Calculations on a Ga atom (bonded to 4 O; 3.58 Å from the defect) at an O vacancy (charge +2; the missing O was bonded to 1 In, 1 Ga and 1 Zn; nearest metals In at 2.6 Å, Zn at 2.7 Å, Zn at 2.8 Å, Ga at 2.9 Å and In at 3.1 Å) in a-InGaZnO₄ (cooling rate 270 K/ps) with HSE06 on r²SCAN geometries (remark: such values missed their lab check; a learned potential made the glass; includes a lasting rearrangement of the glass) yield a ⁷¹Ga quadrupolar coupling constant C_Q of 21.8 MHz.
With harmonic transition-state theory on rev-vdW-DF2, we obtain for the surface reaction CH₃NH₂_ads → CH₃NH_ads + H_ads on CoSi(100), Co/Si termination (remark: this method missed its lab check on barriers) a log10 k_fwd (s⁻¹) at 200 °C of 2.2, a log10 k_fwd (s⁻¹) at 300 °C of 4.0, a log10 k_fwd (s⁻¹) at 400 °C of 5.3, a 300 °C reverse rate constant per site at unit coverages, log10(k/s⁻¹) of 3.8 and a log10 of the reaction probability per incident gas molecule at 300 °C of -0.9.
Calculations on the reaction Hf(NEtMe)4 → Hf(NEtMe)3* + NEtMe* (Hf(NEtMe)4 = tetrakis(ethylmethylamido)hafnium) at a full inhibitor layer of 3-hexyne (bound by hexyne → C6H9* + ½ H2; 3.4 per nm²), less one molecule per cell, on bare W(110) surface (A = 1.48 nm² per cell) with rev-vdW-DF2//r²SCAN+rVV10 (remark: not checked against measurements; from a constrained structure, not a true saddle) yield a ΔE‡ relative to the separated reactants of 4.14 eV, an activation barrier from the adsorbed state of 4.98 eV and an inhibitor-induced shift in transition-state energy (inhibited minus uninhibited surface, each at its best site) of 6.84 eV.
Calculations on Be-substituted rocksalt MgO (4 Be_Mg per 16-f.u. cell) (one quasi-random cell, (111) film clamped to the lattice of NbN, space group P1, pseudocubic axes a ≤ b ≤ c) with PBEsol (remark: the same calculation in PBEsol on the r2SCAN+rVV10 structure missed its lab check; the rock-salt cell is probably only metastable; the rock-salt cell is far from its ideal form; for one orientation of the dopants) yield a high-frequency dielectric constant along a of 3.02, an optical dielectric constant along the b axis of 3.05 and an ε∞ (E ∥ c) of 3.13.
With r²SCAN, we obtain for an In atom (bonded to 6 O; 3.62 Å from the defect) at an O vacancy holding one H (charge -1; as H on metal; the missing O was bonded to 1 In and 2 Zn; nearest metals Zn at 1.8 Å, Zn at 2.0 Å, In at 2.2 Å, In at 3.2 Å and Zn at 3.3 Å) in amorphous InZnO_x (In/Zn = 1/2) (remark: such values missed their lab check, which had only other elements; a learned potential made the glass; it may ionize in a larger cell; metals trap two of the electrons, and in HSE06 such forms are almost never as stable as charge +1) an indium-115 quadrupolar coupling C_Q of 122 MHz and an electric-field-gradient (EFG) asymmetry η of 0.29.
Calculations on the first intermediate in the aqueous cleavage of the Si-Si bond of SiF-Si at a corner of a ten-atom cage cut from silicon and capped with H, as on a (111) face (a cluster model of silicon) by HF (3 further explicit waters, etchant at 1 mol/L, associative path; at this point: adduct) with ωB97M-V/SMD//B3LYP-D4 yield a WBI(Si–Si_leaving) of 0.78, a central Si atomic charge (IAO) of 0.84 e and a charge of the departing Si atom in the intrinsic atomic orbital basis of 0.05 e.
Calculations on oxygen interstitial defect in a-In-Ga-O, In/Ga = 1/5 (at a site where it rests at charge 0 as a peroxide ion, with O bonded to Ga at 1.85 Å, Ga at 2.34 Å, and O bonded to Ga at 1.96 Å, In at 2.18 Å, Fermi level at the conduction band minimum, against ½O2) with HSE06 (relaxed in HSE06) (remark: a learned potential made the glass; not checked against measurements, and a related check on crystals missed; one site in one model) yield a ΔEf (charge 0) of 1.09 eV.
Calculations on Ti segregated at the Σ7 (213̄0)[0001] symmetric tilt grain boundary in hcp Ru (solute concentration at the boundary of 1 atom/0.61 nm²) with RPBE (remark: only its sign in r2SCAN was checked against measurements; the host has moments that may be an artifact) yield a Rice-Wang strengthening energy per solute atom (positive = strengthening, negative = embrittling), solute in its most stable site on either fracture surface of 0.04 eV.
Calculations on the reaction Si (adatom) + Al (top layer) → Si (top layer) + Al (adatom) (incorporation of an adatom) on clean AlN(10-10) (1.23 nm² cell) with rev-vdW-DF2//r²SCAN+rVV10 (remark: not checked against measurements) yield an incorporation energy (negative if favourable) of 0.06 eV.
With r²SCAN, we obtain for a free-standing 0.48 nm diameter [001] nanowire of Mo2N [I41/amd] (12 atoms per repeat, as Mo8N4) (remark: magnetic here, unlike the bulk, perhaps spuriously) an average change in bond distances from the unrelaxed bulk cut to the optimized geometry of -0.9 % and a largest center-to-center distance between atoms across the nanowire of 3.3 Å.
Calculations on the reaction MoOCl3(g) + 8/3 SiH(CH3)3(g) → Mo(s) + 7/3 SiCl(CH3)3(g) + 1/3 SiCl2(g) + CO(g) + 17/6 H2(g) with rev-vdW-DF2 (remark: this method missed its lab check, putting depositions too far uphill) yield a reaction energy from total electronic energies of 0.48 eV, a ΔG_rxn (200 °C, each gas at 1 bar) of -1.32 eV, a ΔG_rxn (300 °C, each gas at 1 bar) of -1.62 eV and a ΔG_rxn (400 °C, each gas at 1 bar) of -1.92 eV.
With PBE0-D3(BJ)//ωB97X-D3(BJ), we obtain for the electron-induced dipolar dissociation of gaseous GeCl₂(NH₂)₂ into GeCl₂(NH₂)⁺ and NH₂⁻ (remark: not checked against measurements) a thermochemical onset at 0 K of 10.65 eV.
With r²SCAN, we obtain for antipolar orthorhombic (Pbca) ZrO2 with Ce on 6.25% of the cation sites (clamped to the polar phase's (001) plane at -2% biaxial strain, in its own lowest orientation, one quasi-random Zr30Ce2O64 cell) (remark: not checked against measurements) an energy difference from the polar Pca2_1 film, E − E_film(Pca2_1) of -33.5 meV per formula unit.
With RPBE//r²SCAN+rVV10, we obtain for the reaction H2 → H* + H* on bare Cu(111) surface (A = 0.88 nm² per cell) (remark: not checked against measurements) an energy of the adsorbed products relative to the separated reactants, with surface annealing of -0.10 eV.
With r²SCAN, we obtain for interstitial Pt in HfZrO4 [Pc] (an ordered alloy, in the lowest form on its migration path) (remark: a rival form or path lies close; not checked against measurements) a relaxation volume in charge state 0 of 22.2 Å³.
Calculations on an isolated pair of neutral Sc and Ga atoms (lowest electronic state found, head-on collision, by centre-of-mass energy) with scalar-relativistic PBE0 (remark: not checked against measurements) yield a turning-point distance for a collision energy of 1000 eV of 0.523 Å and a turning-point distance for a collision energy of 3000 eV of 0.3583 Å.